First-principles data

r²SCAN gives Cs₃AlBrCl₅ [F-43m] an average volume per atom of 35.8 A^3/atom.

r²SCAN gives Li2BeAlH6 [P-3] an average volume per atom of 9.4 A^3/atom.